WF₆ on Cl-functionalized α-cristobalite SiO₂(101) (4.9 Cl per nm²), associative (non-dissociative) adsorption at 0.61 nm⁻²; r²SCAN+rVV10 (remark: not checked against measurements); E_ads (negative for stable adsorption) -0.31 eV
amorphous Ga-Zn oxide (Ga:Zn = 1:2), Ga atom (bonded to 4 O; 3.43 Å from the defect) at interstitial H (charge -1; as a hydroxyl; nearest metals Ga at 2.4 Å, Ga at 2.6 Å, Zn at 2.6 Å, Zn at 2.8 Å and Zn at 3.0 Å); DFT (r2SCAN) (remark: such values missed their lab check; a learned potential made the glass; metals trap two of the electrons, and in HSE06 such forms are almost never as stable as charge +1); ⁷¹Ga quadrupolar coupling constant C_Q 18.7 MHz; asymmetry parameter of the nuclear quadrupole interaction 0.73
tetragonal (P42/nmc) ZrO2 with Sr on 3.12% of the cation sites and Nb on 6.25% of the cation sites, stress-free, one quasi-random Zr29Nb2SrO64 cell; DFT (LDA) (remark: not checked against measurements); minimum pseudocubic lattice parameter 5.049 Å; intermediate edge length of the pseudocubic cell 5.050 Å; longest pseudocubic lattice parameter 5.112 Å
borophosphosilicate glass with three B and two P to 14 Si (modelled as Si28B6P4O75), reaction P-O + CH3OH → P-OCH3 + H-O of one molecule with one P-O bond, at one 1.59 Å bond picked as typical, with the attacked P bonded to 4 O, and the leaving O to 1 P and 1 Si at an angle of 129° to the bond, with the molecule beside it, before it reacts; r²SCAN+rVV10 (remark: the glass is a bond-switching model); d(P–O) between the attacked and leaving atoms 1.58 Å; P–O distance (attacked atom to the molecule's O) 3.49 Å; internuclear distance r from the transferred H to the O of the attacking molecule 0.97 Å; distance between the leaving-group oxygen and the transferring hydrogen 4.15 Å
α-Al₂O₃, defect pair of an oxygen vacancy defect and a lanthanum-for-aluminum substitution (Vac_O–La_Al), charge +1, spin 1/2, about C1 symmetry, nucleus: La with 10 O at 2.15 to 3.00 Å, part of the defect, 2.99 Å from the atom with the most spin; DD-PBE0 on HSE06 geometries (remark: the isotropic part lacks core polarization); isotropic HFCC for lanthanum-139 556 MHz; anisotropic HF constant b of ¹³⁹La (defined by A∥ = a + 2b) 76.1 MHz
zinc blende AlN with Ga on 4.17% of the cation sites and Lu on 4.17% of the cation sites, stress-free, one quasi-random Al44Ga2Lu2N48 cell; DFT (PBEsol) (remark: not checked against measurements); lattice parameter a 4.411 Å
pristine InP(110), Si atom (in Cl3Si; bonded to 3 Cl, and to P of the surface) of the adsorbed product of the step Si2Cl6 → SiCl3* + SiCl3* (SiCl3 = trichlorosilyl), adsorbed at an areal density of 0.68/nm²; r²SCAN ΔSCF on r²SCAN+rVV10 geometries (remark: its lab check passed, but had no case like this; the product may have lower forms); Si 2p3/2 core ionization energy (relative to the vacuum level of the surface with no adsorbate, calibrated using one experimental peak) 107.94 eV
aqueous-phase reaction of the OH⁻ anion with the cyclic silicon nitride cluster SiF₂NH(SiH₂NH)₃ that breaks the Si–N bond of SiF₂-NH, 3 additional H2O treated explicitly, etchant at 1 mol dm⁻³, associative route as a second alternative to the lowest found; r²SCAN-D4/SMD//B3LYP-D4 (remark: this method missed its lab check; ωB97M-V's Si-N barriers are far below those from measured etch rates); ΔG‡ at 25 °C (maximum rise in G from the reactants or any prior minimum) 54.6 kJ mol⁻¹
attack of H₂SO₄(aq) that breaks the Si–N bond of Si(NHSiH₃)₃-NH₂ (a cluster representing silicon nitride), explicit solvation by 3 extra waters, 1 molar etchant in preassociated form, associative channel, distinct from the lowest channel identified; LC-ωPBE-D3(BJ)/SMD//B3LYP-D4 (remark: this method missed its lab check; rough, as a constrained structure stands in for a saddle; ωB97M-V's Si-N barriers are far below those from measured etch rates); ΔG‡ at 25 °C (maximum rise in G from the reactants or any prior minimum) 74.4 kJ mol⁻¹
In-Ga-Zn oxide (amorphous, 1:4:1 metal atomic ratio), O atom (neighbours Ga at 1.81 Å (which has 4 O), Ga at 1.90 Å (3 O), Ga at 2.04 Å (5 O); 2.89 Å from the defect) at an O vacancy (charge 0; the missing O was bonded to 1 In and 2 Ga; nearest metals Ga at 1.3 Å, Ga at 1.6 Å, In at 2.2 Å, In at 3.4 Å and Ga at 3.4 Å); LAK with a full core hole on r²SCAN geometries (remark: such values missed their lab check; a learned potential made the glass); defect-induced shift of the same atom's O K-edge onset -0.12 eV; O K-edge NEXAFS centroid shift referenced to the same atom without the defect 0.10 eV
non-crystalline LaAlO₃, reaction Al-O + CH3OH → Al-OCH3 + H-O of one molecule with one Al-O bond, for one 1.72 Å Al–O bond chosen for a low-energy transition state, attacked Al bonded to 4 O, leaving O bonded to 1 Al and 2 La at 103° and 143° to that bond; rev-vdW-DF2 on r²SCAN+rVV10 geometries (remark: the same calculation in r2SCAN+rVV10 missed its lab check on reaction energies; a learned potential made the glass; other bonds change too; the search is unsure in glasses with a metal; the attacked bond doesn't fully break); reaction energy ΔE referenced to the isolated molecule and the bare glass, negative if favorable 0.68 eV
t-HfO₂, selenium-for-oxygen substitution (Se_O); DFT (r2SCAN) (remark: this charge state isn't settled); shortest Se–O bond length, q = +6 1.73 Å; Δr(Se) from the lattice site, q = +6 1.59 Å; shortest Se–O bond length, q = +2 1.87 Å; Δr(Se) from the lattice site, q = +2 0.45 Å; shortest Se–Hf bond length, q = 0 2.47 Å; Δr(Se) from the lattice site, q = 0 0.38 Å
freestanding (001)-oriented monoclinic ZrO₂ (P21/c) thin film with a thickness of 6 cation layers, 2×1 cell, bare faces, 2 yttrium in place of zirconium and 1 oxygen vacancy per 54 Å² cell, dopants in the first cation layer from the surface; one-shot HSE06 on r²SCAN+rVV10 orbitals and geometries (remark: not checked against measurements); dissolution energy of bixbyite Y₂O₃ with displaced host cations forming monoclinic ZrO₂ 0.046 eV per Y
gaseous Co2(CO)8, name: dicobalt octacarbonyl; B2GP-PLYP-D3(BJ)//ωB97X-D3(BJ) (remark: not checked against measurements); anion vertical electron detachment energy (VEDE) 2.62 eV
monoclinic ZrO₂, platinum-for-zirconium substitution (Pt_Zr), spin magnetic moments of 1 and 0 μB in charge states -1 and -2, respectively, metastable in charge state -2; HSE06 + one-dimensional multiphonon theory (remark: one charge is never the lowest (negative U); depends on where the coupling is taken; such values missed their lab check badly, and real capture can be far faster); direct MPE electron capture cross section at 300 K (initial charge -1) 1.5e-17 cm²; direct MPE electron capture cross section at 150 K (initial charge -1) 3.5e-18 cm²; direct MPE electron capture cross section at 450 K (initial charge -1) 2.8e-17 cm²; direct multiphonon rate coefficient for electron capture at T = 300 K into the defect with initial charge q = -1 9.8e-11 cm³/s; activation energy of the electron capture cross-section near 300 K, charge state -1 0.05 eV
CH₂OH adsorbed on the (0001) surface of Ru precovered with 3.1 Me-amd per nm², 1.59 nm² cell, Me-amd: N,N'-dimethylacetamidinate; optB88-vdW//rev-vdW-DF2 (remark: the same calculation in rev-vdW-DF2 missed its lab check on clean surfaces; the clean surface's cell may differ in width); change in adsorbate binding energy from the clean surface (positive = weakened, negative = strengthened) 0.46 eV
fluorinated anatase TiO₂(001) slab (F_term = 4.7 nm⁻²) + 4.7 HF nm⁻², 1.28 nm² surface cell; r²SCAN+rVV10 (remark: a rebuilt layer, which a real surface needn't reach); mean QTAIM (Bader) atomic charge of added F bonded to 2 Ti -0.72 e; mean F-Ti bond distance for added F coordinated to 2 Ti 1.951 Å
bare β-Si3N4(0001), N atom (bonded to H, C and Si, and to Si of the surface; donating an H bond to N; N-C 1.51 Å, N-Si 2.17 Å, N-surface Si 1.74 Å) of intact adsorbed SiH2(NHtBu)2, coverage 0.67 per nm²; r²SCAN on r²SCAN+rVV10 geometries (remark: the surface is metastable, as it has a lower form; partly dissociated, with a bond stretched by over 18%; at best metastable, as a reacted form is lower); N Bader charge (ground state) -1.69 e; Bader charge of N with the core hole (hole charge included) -1.45 e; increase in the adsorbate's Bader electron population with the core hole (an overestimate of the charge transfer) 0.24
aqueous conversion of [Co(C4H13N3)(H2O)3]²⁺ (octahedral, quartet, ligand bound by 3 amine N) to [Co(C4H13N3)(H2O)3]²⁺ (octahedral, doublet, ligand bound by 3 amine N), ligand, in any protonation state: diethylenetriamine; ωB97M-V/SMD//B3LYP-D4 with 12 explicit outer waters and a learned potential's vibrations (remark: not checked against measurements; unsure by about 10 kJ/mol); ΔG°(25 °C) 35.0 kJ mol⁻¹
binding of the H₂PO₄⁻ anion to [Y(H₂PO₄)(H₂O)₇]²⁺ yielding [Y(H₂PO₄)₂(H₂O)₆]⁺ + H₂O in water, ligand, in any protonation state: phosphate; r²SCAN-D4/SMD//B3LYP-D4 with no outer waters (remark: the same calculation in ωB97M-V/SMD missed its lab check; the method's mean absolute error on like measurements is 10.1 log units); log K for binding at 25 °C 9.3
the aqueous cleavage of the Si-Si bond of Si(SiH3)2(OH)-SiH3 (a cluster model of silicon) by NH3, 3 further explicit waters, etchant at 1 mol/L, associative path; r²SCAN-D4/SMD//B3LYP-D4 (remark: this method missed its lab check); G_rel of the reactant complex (RC) at 25 °C, with the infinitely separated reactants set to zero 7.0 kJ mol⁻¹; free energy of intermediate 1 (adduct) at 25 °C with respect to the separated reactants 56.4 kJ mol⁻¹; relative Gibbs energy ΔG of INT2 (bond cleaved, incoming group bound to the central atom, 25 °C, separated reactants as zero) 106.6 kJ mol⁻¹; ΔG‡ for H transfer via TS3 measured from the separated reactants at 25 °C 98.5 kJ mol⁻¹; Gibbs energy ΔG of the post-reactive complex relative to the reactants at infinite separation (25 °C) -22.8 kJ mol⁻¹
CH₃CHCH₃(ads) → CH₃CHCH₂(ads) + H(ads) on C54-TiSi₂(131) (Si/Ti termination, a < b < c); RPBE//rev-vdW-DF2; activation energy (Ea) relative to the adsorbed reactant state 0.71 eV
AlSb (aluminium antimonide) (space group F-43m), Bi-for-Al substitution, Δμ<sub>i</sub> = 0 for all elements, relative to the elemental phases; rev-vdW-DF2 with HSE06 band edges (remark: not checked against measurements); energy of defect formation with the Fermi level at the gap centre 1.74 eV; most stable charge state with the Fermi level at midgap 0.00 e
gallium nitride (GaN), defect pair of a manganese-for-gallium substitution and a calcium-for-gallium substitution (Mn_Ga–Ca_Ga), charge -1, spin 2, about Cs symmetry, nucleus: Mn with 4 N at 1.87 to 2.04 Å, part of the defect and with the most spin; DD-PBE0 on HSE06 geometries (remark: transition-metal guests' couplings missed their lab check; the orbital term is left out, and may be large); isotropic part of the manganese-55 hyperfine interaction -94.5 MHz; A_aniso(⁵⁵Mn) (A∥ = A_iso + 2A_aniso) 19.1 MHz